Compound & Case & Method & Remark & F 1s core-level shift with respect to Xe-bound F in gaseous XeF₂ [eV] \\
\hline
pristine surface of amorphous InGaZnO₄ & F atom (bonded to Xe, and to Ga of the surface) of intact adsorbed XeF2, coverage 0.86 per nm² & PBEsol ΔSCF on r2SCAN+rVV10 geometries & not checked against measurements; one small patch, and a learned potential made the glass; at best metastable, as a reacted form is lower; less sure, as electrons probably drifted into a level that the hole pulls down & -0.41 \\